With DFT (LDA), we obtain for HfRhCuSn (space group F-43m) an E_form of -0.54 eV/atom.
With DFT (PBEsol), we obtain for hexagonal Ga3Ru2Sr (space group P6/mmm) (remark: without LO-TO splitting) an ω_max(Γ) of 252 cm^-1.
Calculations on K4H4Te3S (space group P1) with DFT (PBEsol) yield an electron effective mass m* of 0.18 m₀.
With DFT (r2SCAN), we obtain for monoclinic SnInCu10 (space group C2/m) (biaxial ε∥ = -1.6%, (010) plane) a cell volume per atom of 12.9 Å3/atom.
With GAM, we obtain for K2RbOBr (space group P4/mmm) an E_form of -1.21 eV/atom.
Calculations on rhombohedral InSCl (space group R3m) with r2SCAN+D3(BJ) yield a volumetric mass density of 3.666 g/cm^3, an average nearest-neighbor distance of 2.383 Å, an a-axis length of 3.928 Å and a mean distance between the indium site and the 4 closest atoms of 2.454 Å.
Calculations on L12 Pt3Zr (space group Pm-3m) with PET-OMAD-S (machine-learned potential) yield a compression modulus of 219 GPa.
With PBEsol+DMFT, we obtain for monoclinic ordered CrTe1.5Se0.5 (space group P2_1) a long-time d-shell moment in the paramagnet (maximum over sites) of 3.701 Bohr magnetons and a maximum instantaneous local moment of a d shell of 3.881 Bohr magnetons.
Calculations on H2ScBr5 (space group P1) with rVV10 yield a modulus of rigidity (Hill average) of 10.17 GPa, an E_VRH of 24.64 GPa and a Poisson's ratio (Hill) of 0.212.
With optB86b-vdW, we obtain for orthorhombic CuIrTi (space group Cmcm) an average DOS within approximately ±0.2 eV of the Fermi level of 0.419 states/eV per atom.
Calculations on monoclinic InLuF4 (space group C2/c) with DD-RSH-CAM yield a calculated band gap of 4.74 eV.
With SevenNet-l3i5 (machine-learned potential), we obtain for rhombohedral Zn4CdSe4Te (space group R3m) a modulus of rigidity (Hill average) of 17.76 GPa, an E_VRH of 47.68 GPa, a C11 of 74.63 GPa, a C12 of 35.37 GPa, a C13 of 34.89 GPa and a C33 of 96.30 GPa.
Calculations on monoclinic NbLuO4 (space group P2/c) with optB86b-vdW (remark: doubtful: it includes the strain energy of another functional's geometry) yield an E_form of -3.28 eV/atom.
Calculations on Na2Rh (space group Fm-3m) (at 4 GPa) with DFT (r2SCAN) yield a cell volume per atom of 21.4 Å3/atom.
Calculations on Zn2SnGeN4 (space group I-4) (+1% uniaxial strain along [001]) with DFT (PBEsol) yield a cell volume per atom of 12.3 Å3/atom.
Calculations on monoclinic Mg4Ca4SeSTe6 (space group Pm) with DFT (PBEsol) yield an ε∞ (isotropic average) of 5.380 and a static refractive index n(0) averaged over directions of 2.320.